Simulation summary

crystal  space group  case  method  remark  result
a-In–Ga–Zn–O with cation ratio In:Ga:Zn = 5:1:3  -  O atom (neighbours Ga at 1.89 Å (which has 5 O), In at 2.11 Å (4 O), In at 2.42 Å (6 O), In at 2.61 Å (6 O); 2.82 Å from the defect) at an O vacancy with one H 2.5 Å away (charge -1; as H on metal; the missing O was bonded to 2 In, 1 Ga and 1 Zn; the metals nearest to the vacant site are In at 1.8 Å, In at 1.9 Å, In at 2.7 Å, In at 3.3 Å and Ga at 3.6 Å)  LAK on r2SCAN geometries  such values missed their lab check; a learned potential made the glass; it may ionize in a larger cell; metals trap two of the electrons, and in HSE06 such forms are almost never as stable as charge +1  ¹⁷O quadrupole coupling constant (C_Q) -2.41 MHz; EFG asymmetry parameter η 0.69
a-In–Ga–Zn–O with cation ratio In:Ga:Zn = 1:2:1  -  O atom (bonded to 3 Ga; 2.58 Å from the defect) at an O vacancy with two H 2.2 and 4.7 Å away (charge +2; as one H on metal and a hydroxyl; the missing O was bonded to 2 In, 1 Ga and 1 Zn; the metals nearest to the vacant site are Zn at 2.0 Å, Ga at 2.1 Å, In at 2.5 Å, In at 2.9 Å and Ga at 3.2 Å)  LAK on r2SCAN geometries  such values missed their lab check; a learned potential made the glass  ¹⁷O quadrupole coupling constant (C_Q) 4.98 MHz
α-cristobalite SiO2(101) surface with 4.9 single silanol groups per nm²  -  band of the antisymmetric Hf-Cl stretch of Cl bonded to Hf (mixed with the torsion of OH bonded to Si; one mode per cell) at the reacting site before the step O-HfCl3* + H2 → O-HfHCl2* + HCl (earlier: HfCl4 binds at O-H and loses Cl as HCl), 1.6 nm² cell  r2SCAN+rVV10  not checked against measurements; less sure, as it couples to atoms that were held  absolute IR intensity A per cell (E-field perpendicular to the surface) 6.2 km/mol
monoclinic hafnia  -  silicon–strontium defect pair (SiHf–SrHf), charge -1, spin 1/2, about C1 symmetry, nucleus: Si with 5 O at 1.67 to 1.84 Å, part of the defect, 3.0 Å from the atom with the most spin  HSE06  this charge is never the stable one; the isotropic part lacks core polarization  isotropic HFCC of ²⁹Si 19.4 MHz; b(²⁹Si) (A∥ = a + 2b) -0.49 MHz
an N dangling bond (backed by three Ga) near the interface of HfO2 on GaN(0001)  -  1.1 Å into the GaN from interface 2, the N face, (000-1), of GaN against HfO2, total charge 0, reaction: N• + H2 → N-H + H  RPBE  one path at one site in one model; not checked against measurements  total-energy change from separated reactants to separated products 0.27 eV
4H-SiC  P63mc  As on Si's site next to vanadium (V, which isn't a vacancy) on Si's site, in its lowest form at each charge  HSE06  not checked against measurements  lowest eigenvalue of the elastic dipole tensor in charge state 0 (positive for lattice expansion) 9.1 eV; intermediate eigenvalue of the elastic dipole tensor in charge state 0 (positive for lattice expansion) 12.4 eV; largest principal value of the elastic dipole tensor in charge state 0 (positive for lattice expansion) 12.7 eV
ligand substitution in water (C2H6O7P2²⁻ + [Y(H2O)8]³⁺ ⇌ [Y(C2H6O7P2)(H2O)6]⁺ + 2 H2O)  -  ligand, in any protonation state: 1-hydroxyethane-1,1-diphosphonate  PBE0-D3(BJ)/SMD//B3LYP-D4 with 12 explicit outer waters  the same calculation in ωB97M-V/SMD missed its lab check; the method's mean absolute error on like measurements is 3.3 log units  base-10 logarithm of the binding constant K at 25 °C 11.5
a-Si:H (10% H, H12Si108 cell)  -  reaction Si-H + HCl → Si-Cl + H2 of one molecule with one Si-H bond, at one 1.49 Å bond picked for a low transition state, with the attacked Si bonded to H at 1.49, Si at 2.34, Si at 2.36 and Si at 2.37 Å, and the leaving H to 1 Si  transition-state theory on r2SCAN+rVV10  not checked against measurements; a learned potential made the glass; other bonds change too; may be several orders of magnitude too high; the highest of 3 saddles; a higher saddle may lie on the way; no tunnelling or back reaction  log10(k/s⁻¹) at 25 °C, with the molecule already next to the bond -7.7
GaAl3P4  P-43m  interstitial B, an ordered alloy  r2SCAN with HSE06 band edges  a lower state may be missing  q_max (stable charge states) 3 e; lowest stable defect charge state -1 e
product complex of the gas-phase abstraction V(N(CH3)2)4 + OH → V(CH3NCH2)(N(CH3)2)3 + H2O  -  triplet  ωB97M-V//ωB97X-D3(BJ)  not checked against measurements  298 K enthalpy referenced to the isolated reactants -196.8 kJ mol⁻¹
O interstitial in 3:1:1 (In:Ga:Zn) amorphous In-Ga-Zn oxide  -  at a site where it rests at charge 0 as a peroxide ion, with O bonded to In at 2.23 Å, In at 2.26 Å, and O bonded to In at 2.08 Å, Ga at 2.14 Å, Fermi level at the conduction band minimum, against ½O2  HSE06 (relaxed in HSE06)  a learned potential made the glass; not checked against measurements, and a related check on crystals missed; one site in one model; includes a lasting rearrangement of the glass  ΔEf (charge -1) 0.59 eV; ΔEf (charge -2) -0.47 eV
CH3 adsorbed on Ru(10-15) precovered with 1.2 dmpd per nm²  -  1.69 nm² cell, dmpd: 2,4-dimethylpentadienyl  r2SCAN+rVV10//rev-vdW-DF2  the same calculation in rev-vdW-DF2 missed its lab check on clean surfaces  E_ads (negative if bound) -2.39 eV
wurtzite GaN  P63mc  Fe on Ga's site next to Ge on Ga's site, charge 0, spin 2, about C1 symmetry, nucleus: Ga with 4 N at 1.90 to 2.00 Å, 3.17 Å from the atom with the most spin  PBEsol on HSE06 geometries  the sign means little, as η is near 1  ⁶⁹Ga quadrupole coupling constant 16.7 MHz
YAl3N4  Cm, No. 8  boron in an interstitial position (B_i), an ordered alloy  HSE06  a lower state may be missing; the guest may have taken a host atom's site; a charge may not be stable; the host's gap may be too narrow; this method missed its lab check  (3+/2+) CTL above the VBM 2.53 eV; (3+/2+) CTL below the CBM 1.20 eV
wurtzite AlN  P63mc  Sb on N's site, net spin 0 μB at charge 0 and 1 μB at charge -1  DD-r2SCAN  -  ΔQ (0/-1) 2.31 amu^½ Å; largest single-atom relaxation between charge states 0 and -1 0.19 Å
H3O⁺-assisted Si–O bond cleavage by HF in the low-k organosilicate cluster model Si(OSiH3)2(CH3)-OSiH3 in aqueous solution  -  3 further explicit waters, etchant at 1 mol/L, its parts already together, associative path  DLPNO-CCSD(T)/CBS//B3LYP-D4 plus ωB97M-V/SMD solvation  this method missed its lab check; in ωB97M-V/SMD it lies below a neighboring minimum, so is no barrier from that side  ΔG‡(TS2, H transfer) measured from the separated reactants at 25 °C 86.1 kJ mol⁻¹; Gibbs free energy of TS3 (Si-O bond cleavage) relative to the separated reactants at 25 °C 62.1 kJ mol⁻¹
an isolated pair of neutral Lu and Hg atoms  -  lowest electronic state found, classical scattering by the repulsive part of the potential, by centre-of-mass energy  scalar-relativistic CCSD(T)  not checked against measurements  elastic momentum-transfer cross section Qm at 100 eV 5.62 Å²; elastic momentum-transfer cross section Qm at 300 eV 3.67 Å²
gaseous SnCl(NMe2)  -  name: chloro(dimethylamido)tin  G0W0@ωB97X-D3(BJ)//ωB97X-D3(BJ)  -  IE of occupied level 1, numbered from the top with degenerate levels merged 8.8 eV
rutile SnO2  P42/mnm  Zn on Sn's site, charge 0, spin 1, about C2v symmetry, nucleus: O with 2 Sn at 2.03 Å and 1 Zn at 2.08 Å, 2.92 Å from the atom with the most spin, mean of 2 alike  DD-PBE0 on HSE06 geometries  a lower, rearranged state exists  isotropic hyperfine parameter a for ¹⁷O -2.28 MHz; anisotropic ¹⁷O hyperfine coupling constant b (A∥ = a + 2b) -1.96 MHz; electric quadrupole interaction constant eQV_zz/h of O-17 6.12 MHz; spin density integrated over the atom's Voronoi cell 0.029 electrons
an extra Be atom in organosilicate glass (SiCOH) with two methyl groups to three Si  -  charge 0, mean over cells  r2SCAN  the glass is a bond-switching model  Bader charge of Be at the start of migration 1.73 e; total magnetic moment in the initial state of migration 0.0 Bohr magnetons; Be nearest-neighbor distance before migration 1.42 Å; elastic strain energy of the glass network at the start of migration 7.41 eV
bare GaAs(110) surface  -  O atom (bonded to Ru, and to Ga of the surface; one of 2 alike) of intact adsorbed RuO4, coverage 0.74 per nm²  HSE06 ΔSCF on r2SCAN+rVV10 geometries  not checked against measurements; partly dissociated, with a bond stretched by over 18%; a bond of the surface opens  O 1s BE shift (reference: O attached to Ru in RuO4 vapor) -5.01 eV
monoclinic zirconium dioxide  -  native zirconium interstitial (Zr_i), net spin 1 μB at charge +3 and 0 μB at charge +2  HSE06  -  ΔQ (+3/+2) 2.09 amu^½ Å; largest single-atom relaxation between charge states +3 and +2 0.14 Å
MgZnSe2  P-4m2, No. 115  fluorine in an interstitial position (F_i), an ordered alloy  DD-RSH-CAM  -  d_min(F–Mg), q = +1 1.86 Å; d_min(F–Mg), q = -1 1.93 Å
t-ZrO2 (101) slab in vacuum (P42/nmc, 6 cation layers)  -  indexed on a 3.6 × 3.6 × 5.2 Å cell, bare, doped with 1 Zn for Zr and 1 O vacancy per 45 Å² cell, dopants in the middle layers  r2SCAN+rVV10  not checked against measurements; the doped film is only metastable; includes a rearrangement of a face  dissolution energy of wurtzite ZnO in the host, releasing monoclinic ZrO2 1.778 eV per Zn; magnitude of the dopant-induced change in the vacuum potential step across the slab 0.29 eV
Zr4Al3  P6/mmm, No. 191  random vacancies on the Zr sublattice, 6.2 per 100 lattice sites, or 11% of the Zr sites, begun with parallel moments  PBEsol  many defects may have changed form on relaxing; relaxed without spin  typical Al–Al NN distance 2.67 Å; typical interatomic distance from aluminum to the closest zirconium atom 2.95 Å; typical Zr–Zr NN distance 3.03 Å
bare Nb(110)  -  ordered monolayer of the carboxylic acid C7H6O2 (R-COOH → RCOO* + ½ H2, R = phenyl)  rev-vdW-DF2  this kind of calculation missed its lab check; at one density or more, a carboxylate has bent over, and binds through its carbon too  packing density with the lowest energy per molecule among 3.72, 4.34 and 5.21 3.72 molecules/nm²
β-Ga2O3  C2/m  Ge on Ga's site next to In on Ga's site, charge +1, on the Ga site with 4 O at 1.84 to 1.87 Å and the Ga site with 6 O at 1.94 to 2.07 Å, atom: Ge with 4 O at 1.76 to 1.78 Å, part of the defect  r2SCAN ΔSCF  such values missed their lab check  Ge 2p core-level shift with respect to Ge_Ga in the +1 charge state -0.01 eV; Ge 2p initial-state CLS vs. Ge_Ga (q = +1) -0.01 eV; final-state relaxation contribution to the Ge 2p BE shift (reference: Ge on the Ga sublattice at charge +1) 0.00 eV
interstitial Rh in amorphous GeO2  -  charge +1, Fermi level at mid-gap, mean over cells' lowest sites  r2SCAN  not checked against measurements; a learned potential made the glass  dissolution energy relative to bulk Rh 1.70 eV; solution energy relative to a free Rh atom -3.71 eV
cubic boron nitride  -  substitutional vanadium on the boron site, charge +2, atom: B with 4 N at 1.53 to 1.59 Å, 2.6 Å from the defect  PBEsol ΔSCF on r2SCAN geometries  such values missed their lab check, which had only other elements  B 1s XPS chemical shift relative to the defect-free host 1.50 eV
gas-phase formation of RhClI2 and HCl from RhCl2I and HI by protonolysis  -  -  collision-limit rate theory on PBE0-D3(BJ)//ωB97X-D3(BJ)  the same calculation in ωB97M-V missed its lab check on rates; no saddle was found, and the real rate may be far lower; a ground state's spin is unsure; needs a change of spin, so may be far slower  log10 k (upper bound, k in cm³ molecule⁻¹ s⁻¹, singlet path, high-pressure limit, 100 °C) -9.6; log10 k (upper bound, k in cm³ molecule⁻¹ s⁻¹, singlet path, high-pressure limit, 200 °C) -9.6; log10 k (upper bound, k in cm³ molecule⁻¹ s⁻¹, singlet path, high-pressure limit, 300 °C) -9.5; log10 k (upper bound, k in cm³ molecule⁻¹ s⁻¹, singlet path, high-pressure limit, 400 °C) -9.5
periclase (magnesium oxide)  -  boron–fluorine defect pair (BMg–FO), charge 0, atom: O with 1 B at 1.46 Å and 5 Mg at 2.06 to 2.33 Å, 1.5 Å from the defect  HSE06 ΔSCF on r2SCAN geometries  such values missed their lab check  O 1s XPS chemical shift relative to the defect-free host 1.23 eV
the reaction CH3CH2OH* → CH2CH2OH* + H* on Ir(111) precovered with 1.9 (Cp) per nm²  -  1.61 nm² cell  r2SCAN+rVV10//rev-vdW-DF2  the same calculation in rev-vdW-DF2 missed its lab check on clean surfaces' barriers; the layer has a lower arrangement that the search missed; any barrier to entering the layer is left out  ETS relative to the gas-phase reactant -0.11 eV